Simulation summary

bare Pt(111), one impact of a neutral 14.3 eV Xe atom, incident at 45° from the normal, on a line that passes 1.09 Å from Pt at the top and 1.00 Å from Pt at the top, slab at 0 K, depths below the host's highest atom, negative above it
functional: r2SCAN molecular dynamics
remark: one trajectory, not a mean
potential energy gain after 317.7 fs: 2.24 eV

F/Si(100)-(2×1) (two F per dimer, one on each atom), recoil ejection of F from the surface, kick 50° from the outward normal at a random open azimuth to the F atom, which has 1 F-Si bond to the surface and is outermost, 1.18 nm² cell at 0 K, one trajectory after a recoil of 9.212 eV
functional: r2SCAN molecular dynamics
potential energy gain after 9.76 fs: 2.14 eV
potential energy gain after 22.88 fs: 4.47 eV
potential energy gain after 44.21 fs: 6.02 eV
potential energy gain after 64.37 fs: 6.00 eV
potential energy gain after 83.08 fs: 6.10 eV

bare W(100), one impact of a neutral 15 eV He atom, incident along the normal, on a line that passes 1.45 Å from W at the top and 1.35 Å from W 1.5 Å below the top, slab at 0 K, depths below the host's highest atom, negative above it
functional: r2SCAN molecular dynamics
remark: one trajectory, not a mean
potential energy gain after 0.5 fs: 0.04 eV
potential energy gain after 2.9 fs: 0.14 eV
potential energy gain after 5.3 fs: 0.40 eV
potential energy gain after 7.8 fs: 1.00 eV
potential energy gain after 10.4 fs: 2.85 eV
potential energy gain after 13.2 fs: 4.87 eV